| Compound | Case | Method | Remark | Result |
|---|---|---|---|---|
| Si_3≡C• defect near the interface of SiO2 on the polar faces of 4H-SiC | 0.8 Å into the 4H-SiC from interface 2, the C face, (000-1), of 4H-SiC against SiO2, total charge 0, reaction: C-H → bare C + H in a nearby bond | RPBE + transition-state theory with a kT/h prefactor | one path at one site in one model; the same calculation in HSE06 missed its lab check | log10 of the ZPE-corrected forward rate constant in s⁻¹ at 125 °C -28.1; log10 of the ZPE-corrected forward rate constant in s⁻¹ at 400 °C -11.1 |
| SiO2 on strained Si0.75Ge0.25(001), lattice-matched in-plane to Si | Si dangling bond (backed by two Si and one Ge, a model of the Pb1 centre) near the interface, 1.0 Å into the Si0.75Ge0.25 from interface 1, total charge 0, reaction: Si• + H2 → Si-H + H | HSE06 + transition-state theory with a kT/h prefactor | one path at one site in one model; this method missed its lab check | log10 of the ZPE-corrected forward rate constant in s⁻¹ at 125 °C -0.9; log10 of the ZPE-corrected forward rate constant in s⁻¹ at 400 °C 5.0; common logarithm of the zero-point-corrected back-reaction rate in s⁻¹ at 125 °C 10.8; common logarithm of the zero-point-corrected back-reaction rate in s⁻¹ at 400 °C 11.9 |